compound & symmetry & system & observed & theory & remark & work function [eV] \\
\hline
palladium tin selenide (Pd$_{5}$SnSe$_{2}$) & - & two-dimensional crystal & - & MS-PBEl & - & 4.74 \\
NbTi2SiC4 & P3m1 & (11-20) surface, 4.9 Å film & - & optB88-vdW & - & 4.10 \\
La2ZnIn & P4/mmm & (110) surface, 10.6 Å film & - & GGA-PBEsol & doubtful: the cells may differ in a second way, such as a distortion that only some of them made, so their differences needn't come from the stated change & 2.96 \\
intermetallic Ti$_{5}$Ta & P$\bar{6}$2m & (10$\bar{1}$0) surface plane, thickness t = 8.7 Å & - & HSE06 hybrid DFT & doubtful: the cells may differ in a second way, such as a distortion that only some of them made, so their differences needn't come from the stated change & 3.21 \\
copper aluminum silicide (Cu$_{5}$Al$_{2}$Si) & I4/mmm & (100) surface plane, thickness t = 7.5 Å & - & r2SCAN+D4 & doubtful: the cells may differ in a second way, such as a distortion that only some of them made, so their differences needn't come from the stated change & 4.34 \\
Hf$_{2}$NiAsP & P6$_{3}$/mmc & (10$\bar{1}$0) surface plane, thickness t = 9.8 Å & - & r2SCAN meta-GGA & - & 3.90 \\
Cu3Ge & I4/mmm & (100) surface, 3.7 Å film & Cu3Ge (ε1, orthorhombic, Pmmn): work function 4.47 eV (film, epitaxial on c-plane sapphire, average, calibrated against HOPG, KPFM) & HISS & - & 4.39 \\
lanthanum iridium germanide (LaIrGe) & P6$_{3}$/mmc & (11$\bar{2}$0) surface plane, thickness t = 4.3 Å & - & HSE06 hybrid DFT & doubtful & 3.25 \\
hafnium titanium silicide (HfTiSi) & - & slab model of the (101) surface, ca. 10 Å thick, in the ordered crystal's own setting, outermost Ti sites occupied by V & - & r2SCAN meta-GGA & doubtful & 3.33 \\
titanium vanadium carbide (TiVC) & I$\bar{4}$m2 & (100) surface plane, thickness t = 8.2 Å & - & rMS-RPBEl & - & 3.50 \\
intermetallic YZn$_{2}$Ga$_{2}$ & P4/nmm & (100) surface plane, thickness t = 8.1 Å & - & GGA-PBEsol & - & 4.21 \\
yttrium platinum germanide (YPt$_{4}$Ge) & - & slab model of the (001) surface, ca. 14 Å thick, in the ordered crystal's own setting, outermost Y sites occupied by Lu & - & WC & - & 3.83 \\
intermetallic MgLa$_{3}$Zn$_{4}$ & R$\bar{3}$m & (10$\bar{1}$0) surface plane, thickness t = 7.3 Å & - & HSE06 hybrid DFT & - & 3.02 \\
intermetallic Pt$_{4}$Au & - & slab model of the (101) surface, t$_{film}$ ≈ 10 Å, surface ∥ parent {531}_cubic, outermost Pt → Pd & - & GGA-PBEsol & - & 4.96 \\
Ba3Zn4Ge2 & C2/m & (110) surface, 12.4 Å film & - & GGA-PBEsol & - & 3.16 \\
intermetallic NbV$_{2}$Mo & P4/mmm & (110) surface plane, thickness t = 6.5 Å & - & r2SCAN+SOC & - & 4.69 \\
intermetallic Mn$_{3}$Ga$_{2}$Al & Cmmm & (100) surface plane, thickness t = 7.6 Å & - & HSE06 hybrid DFT & - & 4.21 \\
intermetallic MoRu$_{2}$Co & P$\bar{6}$m2 & (11$\bar{2}$0) surface plane, thickness t = 5.4 Å & - & HSE06 hybrid DFT & - & 4.18 \\
intermetallic YbIn$_{3}$ & - & slab model of the (111) surface, approx. thickness 8 Å, Pb instead of the outermost In & - & LDA+SOC & doubtful & 4.03 \\
intermetallic Cu$_{2}$Al$_{5}$ & I4/mmm & (101) surface plane, thickness t = 8.3 Å & - & WC & - & 3.92 \\
yttrium nitride (Y$_{5}$N) & R$\bar{3}$m & (11$\bar{2}$0) surface plane, thickness t = 6.9 Å & - & HSEsol & - & 3.04 \\
Sc3Ir2Ga4 & C2/m & (110) surface, 7.8 Å film & - & r2SCAN meta-GGA & - & 4.26 \\
intermetallic NbPd & - & slab model of the (100) surface, ca. 9 Å thick, in the ordered crystal's own setting, outermost Nb sites occupied by V & - & GGA-PBEsol & - & 4.42 \\
lanthanum platinum germanide (LaPtGe$_{3}$) & P2/m & (100) surface plane, thickness t = 8.5 Å & - & r2SCAN meta-GGA & - & 4.19 \\
HfZr3Au2 & P4mm & (110) surface, 6.9 Å film & - & DFT-LDA & - & 3.52 \\
intermetallic LaYGa$_{2}$Al$_{2}$ & P$\bar{3}$m1 & (11$\bar{2}$0) surface plane, thickness t = 6.4 Å & - & r2SCAN meta-GGA & - & 4.01 \\
intermetallic MgCoZn$_{12}$ & C2/m & (100) surface plane, thickness t = 10.4 Å & - & GGA-PBEsol & - & 4.25 \\
intermetallic TaPtCuZn & F$\bar{4}$3m & (110) surface plane, thickness t = 4.3 Å & - & r2SCAN+D3(BJ)-ATM+SOC & - & 4.68 \\
intermetallic IrAl$_{2}$ & P$\bar{6}$2m & (10$\bar{1}$0) surface plane, thickness t = 18.4 Å & - & GGA-PBEsol & - & 4.74 \\
Y6PtZn5 & Cmmm & (010) surface, 22.3 Å film & - & HSE06 hybrid DFT & - & 3.56 \\
cesium silver copper bromide (Cs$_{2}$AgCuBr$_{6}$) & I4/mmm & (100) surface plane, thickness t = 14.8 Å & - & GGA-PBEsol & - & 5.97 \\
intermetallic MgPt$_{2}$In & I4/mmm & (100) surface plane, thickness t = 4.2 Å & - & HSE06 hybrid DFT & - & 3.98 \\